Simulation summary

## Mo1 Nb1 Se8 Ta1 W1 in Pm
vdW-DF2 results
remark: doubtful: the cells may differ in a second way, such as a distortion that only some of them made, so their differences needn't come from the stated change
density of electronic states g(E) within roughly 0.4 eV on either side of the Fermi level: 0.386 states/eV per atom

## Al1 Cu1 Rh2 in Fm-3m, Zn_Cu, 1 in 8
r2SCAN meta-GGA results
density of electronic states g(E) within roughly 0.4 eV on either side of the Fermi level: 0.785 states/eV per atom